DFT results

Task: estimate the PBEsol+DMFT result for 1T-VS2 in P-3m1, no. 164 (shear strain of +2.25% between the [11-20] and [0001] directions).
Answer: largest lasting magnetic moment of any d shell in the paramagnetic regime 0.449 μ_B, highest instantaneous on-site magnetic moment of the d electrons 1.835 μ_B and quasiparticle mass renormalization 1.438

Q: What does SevenNet-0 (machine-learned potential) give for Mg3Pd2Ag3 in P-62m, no. 189?
A: The compression modulus is 75 GPa.

Task: estimate the r2SCAN+D3(BJ)-ATM result for CaAuCd3 in I4mm.
Answer: enthalpy of formation -0.4 eV atom⁻¹

Q: What does r2SCAN+rVV10 give for MgAgSn2 in P4/mmm?
A: The density of states within about 0.2 eV of the Fermi energy is 0.330 states/eV per atom and the average vF is 11.03 10⁵ m/s.

Q: What does SCAN give for Na2BaSrSb2 in P-4m2?
A: The enthalpy of formation is -0.9 eV atom⁻¹.

Q: What does HSE06 give for Hf3NbC4 in Pmmm (remark: doubtful: it includes the strain energy of another functional's geometry)?
A: The enthalpy of formation is -1.0 eV atom⁻¹.

Task: estimate the GW (G0W0@PBEsol) result for hexagonal VB2.
Answer: density of states within about 0.2 eV of the Fermi energy 0.415 states/eV per atom and average vF 5.270 10⁵ m/s

Task: estimate the SevenNet-l3i5 (machine-learned potential) result for SrYAl3Ga in R3m, no. 160.
Answer: cell volume per atom 22 A^3/atom

Q: What does PET-OMAD-S (machine-learned potential) give for Cd5Ag in P-6m2, no. 187?
A: The second-order elastic constant C44 is 14.22 GPa, the isotropic Poisson ratio (VRH) is 0.408, the longitudinal sound velocity vl (polycrystalline) is 2.958 km/s, the polycrystalline shear wave velocity is 1.167 km/s and the Debye temperature ΘD from the average sound velocity is 145.8 K.

Task: estimate the r²SCAN result for AuMg5 in P-62m, no. 189.
Answer: enthalpy of formation -0.2 eV atom⁻¹

Q: What does r²SCAN give for BaScAgSe3 in Cmcm?
A: The average ε∞ is 7.462 and the directionally averaged long-wavelength refractive index is 2.732.

Q: What does GGA-PBEsol give for ordered Mg0.5Hg0.5Te in Pmn21, no. 31?
A: The harmonic average of the effective mass of holes over crystal directions is 0.401 m_e, the Voigt–Reuss–Hill shear modulus is 12.66 GPa, the Young's modulus (Voigt–Reuss–Hill average) is 34.24 GPa, the isotropic Poisson ratio (VRH) is 0.352 and the longitudinal sound velocity vl (polycrystalline) is 3.073 km/s.

Task: estimate the r2SCAN+D3(BJ)-ATM result for CsTiO6Cl in P312, no. 149 (+2.4% equibiaxial strain in (0001)).
Answer: theoretical minimum direct energy gap 1.666 eV

Task: estimate the MS-PBEl result for ZrSiSb2 in Amm2 (remark: doubtful: it includes the strain energy of another functional's geometry).
Answer: enthalpy of formation -0.4 eV atom⁻¹

Task: estimate the PET-OMat-S (machine-learned potential) result for Hf4LiCu in Cmmm, no. 65.
Answer: frequency of the lowest Γ-point optical mode (negative values denote imaginary frequencies) 99.52 1/cm

Task: estimate the rMS-RPBEl result for VInF3 in Pm-3m, no. 221 (-3% equibiaxial strain in (111)).
Answer: highest spin moment of any atom 2.672 μ_B, strain energy 6.148 meV per atom and half-trace of the in-plane stress tensor (compression negative) -2.052 GPa